PBEsol run on TiS2, aluminum-on-titanium substitution (AlTi) in a sheet, 14.3% Al substitution finished: work function = 6.3 eV
r²SCAN run on tetragonal zircon BiVO4, (110) surface, 10.5-Å-thick slab finished: ionization potential = 8.0 eV
PET-OMAD-S (machine-learned potential) run on Hf2Ta3 [C2/m, monoclinic] finished: lowest optical phonon at the zone centre (negative if imaginary) = 48.16 cm⁻¹
PBE run on cotunnite-type BaH2, (010) surface, 8.2-Å-thick slab finished: electron affinity = 1.0 eV
PET-OMat-S+D3(BJ) (machine-learned potential) run on Zn2PBr [R3m, rhombohedral], freestanding sheet, 3-layer finished: cleavage energy = 0.3 J/m²
vdW-DF-cx run on Zr2CS MAX phase [P63/mmc, hexagonal], chlorine-on-sulfur substitution (ClS), 25% Cl substitution finished: density of states within about 0.4 eV of the Fermi level = 0.300 states/eV per atom
r²SCAN run on MnNiP [P-62m, hexagonal] (remark: doubtful: the average over energy may be far from the value at the Fermi level itself, and can even change the other way) finished: spin polarisation near the Fermi level = -22.65 %
PBE run on Li2ClF [P4/mmm, tetragonal] finished: lattice constant a = 3.374 Å, lattice constant c = 4.640 Å, density = 2.149 g/cm³, mean distance to the nearest neighbour = 2.320 Å, shortest distance between two atoms = 2.320 Å
HSEsol run on Si3H [P-3m1], sheet, 2 layers finished: calculated band gap = 1.5 eV
MACE-MPA-0 (machine-learned potential) run on Sc2InN3 [C2/m, monoclinic], neutral indium vacancy (VIn), 24 atoms per supercell, pure elements as reference finished: defect formation energy = 2.7 eV
r²SCAN run on InSb3Te6 [R3m, rhombohedral], iodine-on-tellurium substitution (ITe) (site 2 of 6), 1/24 substitution (remark: doubtful: it includes the strain energy of another functional's geometry) finished: substitution energy = 0.0 eV
PBE+D3(BJ) run on CsRb5O6 [Imm2, orthorhombic] finished: bulk modulus = 27 GPa
LDA run on low-cristobalite GaPO4, (110) surface, 4.8-Å-thick slab finished: surface energy = 0.7 J/m²
LDA run on NiCrO4 [C2/m], sheet, 1 layer finished: density of states within about 0.2 eV of the Fermi level = 0.595 states/eV per atom, spin polarisation near the Fermi level = 39.42 %, largest spin moment on one atom = 1.414 μB
vdW-DF2 run on La2Zn6Sn2Ge [Amm2, orthorhombic] finished: energy of formation = -0.3 eV per atom
PBE run on HfZrTi2O8 [Pm], N substituting for O (site 3 of 8), 1 in 16 finished: calculated widest gap near the Fermi level = 1.926 eV, calculated gap between filled and empty levels = 0.547 eV